Simulation summary

According to r2SCAN meta-GGA, Ta4Ga2N (Pbam, No. 55) has a calculated band gap of 0.00 eV. At the DFT (PBEsol) level, W2CuAl5 (P-4m2, No. 115) shows a net moment of 0.00 μB/atom. According to r2SCAN+rVV10, La2IrGa (Amm2, No. 38) has a density of 8.83 g/cm³, an energy above competing phases of 67 meV/atom, a cohesive energy of 5.46 eV/atom and a states at Fermi level of 0.69 per eV per atom. At the HSE06 hybrid DFT level, CaY2S4 (Pnma, No. 62) shows a calculated band gap of 2.42 eV. According to r2SCAN meta-GGA, Ba6Au3Sb (P21/m, No. 11) has a calculated band gap of 0.00 eV. At the r2SCAN meta-GGA level, Y3IrO6 (R-3, No. 148) shows a volume of 13.5 Å³/atom. According to DFT (PBEsol), SrRu2As2 (I4/mmm, No. 139) has a bulk modulus of 81 GPa. According to r2SCAN+rVV10, TiTaRe2 (Fm-3m, No. 225) has an energy of formation of -0.51 eV/atom.